Calculated properties

Compound & System & Method & Remark & Result \\
\hline
Ru growth on Ru(0001) by thermal ALD with EBBDRu followed by HCOOH & doses: 10 Pa for 2 s then 100 Pa for 10 s, with 5 s purges, PhEt: ethylbenzene & a mean-field microkinetic model on optB88-vdW//rev-vdW-DF2 (worse than guessing on published processes) & this model missed its lab check; the precursor already loosens a ligand as it lands; the model has no sink for the precursor's carbon, so any that stays limits growth; self-limited growth & net Ru growth per cycle (400 °C) 1.9 atoms/nm² \\
thermal ALD of RuSi on Ru/Si-terminated CsCl-type RuSi(110) from Ru(chd)(CO)3, then Si2H6 & doses: 10 Pa for 2 s then 100 Pa for 10 s, with 5 s purges, chd: 1,3-cyclohexadiene & a mean-field microkinetic model on r2SCAN+rVV10//rev-vdW-DF2 (worse than guessing on published processes) & this model missed its lab check; growth from the precursor alone may be false; the model has no sink for the precursor's carbon, so any that stays limits growth; no growth of RuSi, with solid SiC favoured; that may be false, as this functional puts deposition too far uphill; not yet steady & net Ru growth per cycle (100 °C) 0.0089 atoms/nm²; net Si growth per cycle (100 °C) 0.013 atoms/nm² \\